DFT results

compound & space group & case & theory & remark & hole effective mass mh* harmonically averaged over directions [m_0] \\
\hline
GeSi₂N₄ & P2₁/m & +1% equibiaxial strain in (001) & DFT (PBEsol) & - & 1.089 \\
rock-salt caesium bromide & - & - & DFT-LDA & doubtful & 1.532 \\